Simulation summary

| formula | space group | system | method | remark | result |
|---|---|---|---|---|---|
| Ni9Fe2Mn | P-3m1, #164 | +0.75% biaxial strain in the (0001) plane | PBEsol | - | mean atomic volume 10.8 A^3/atom |
| HfWZr2S8 | C2/m | - | PBE | - | average W-site bond length (6 nearest neighbors) 2.448 angstrom |
| Ni2Bi2S3Se3 | R3 | - | LDA | doubtful: it includes the strain energy of another functional's geometry | enthalpy of formation -0.28 eV/atom |
| Sr2H2ClBr | P4mm, #99 | - | PBEsol | - | lowest ω_opt(Γ) (< 0 if imaginary) 90.71 1/cm |